DFT results

Task: estimate the PBE0 result for rutile titanium dioxide (+1.5% (001) biaxial strain).
Answer: theoretical lowest direct band-gap energy E_dir 4.039 eV
Experimentally, unstrained TiO2 (rutile, P42/mnm) has a smallest direct gap of 3.2 eV.

Task: estimate the PBE result for ordered Sr0.5Ca0.5F2 [R-3m] (+3% (0001) biaxial strain).
Answer: average volume per atom 15.9 Å³ per atom